Calculated properties

Calculations on the band of the Si-Cl stretch of Cl bonded to Si (mixed with the motion of the slab's own bonds; one mode per cell) on Cl-terminated Si(111) (one Cl per surface Si atom) (1.2 nm² cell) with DFT-PBEsol (remark: not checked against measurements; rough, from few k-points) yield an infrared intensity (per cell, summed over both in-plane directions) of 0.0 km/mol.